* ordered AlP0.5Sb0.5 in P3m1, -1% [11-20] uniaxial strain: DFT (PBEsol) lowest optical phonon at the zone centre (negative if imaginary) 62.34 cm⁻¹